{"formula": "ZrTiO4", "sg": "P21", "case": "(001) surface, 10.3 Å film", "xc": "GGA-PBE", "conduction band minimum below the vacuum level [eV]": 1.65}
{"formula": "beta-GaS", "sg": "P63/mmc", "case": "sheet, 3 layers", "xc": "HSE06@PBE", "conduction band minimum below the vacuum level [eV]": 3.70}
{"formula": "α-lithium aluminate(11-20) surface", "sg": "#166", "case": "4.2 Å film", "xc": "HSE06@PBE", "conduction band minimum below the vacuum level [eV]": 2.39}
{"formula": "orthorhombic NaTaO3", "sg": "Pnma", "case": "(001) surface, 5.5 Å film", "xc": "HSE", "conduction band minimum below the vacuum level [eV]": 2.19}